DFT results

Compound & Case & Theory & Minimum Hirshfeld spin population on a single CO ligand & max. Hirshfeld spin population per carbonyl ligand \\
\hline
gaseous Cr(C6H6)(CO)3⁺ & doublet, cation of: (benzene)tricarbonylchromium & ωB97X-D3(BJ) & 0.00 & 0.06 \\